DFT results

We ran DD-RSH-CAM on interstitial Mn in tetragonal TiBaO$_3$ [P4mm, No. 99] (remark: the perfect host is probably unstable at 0 K; a lower state may be missing; this method missed its lab check on levels) and found that its FWHM at room temperature of the luminescence from hole capture by a centre of charge +2 is 0.80 eV.
We ran DD-RSH-CAM on Ti on Al's site in InAl3P4 [P-43m] (an ordered alloy) (remark: this method missed its lab check on levels) and found that its emission bandwidth at room temperature for electron capture by a center of charge +1 is 0.30 eV.
When Fe on the Zn site in tetragonal ordered Mg$_{0.5}$Zn$_{0.5}$Se [P-4m2, No. 115] (chemically ordered alloy) is calculated with DD-RSH-CAM (remark: this method missed its lab check on levels), the emission bandwidth at room temperature for electron capture by a center of charge +1 is 0.35 eV.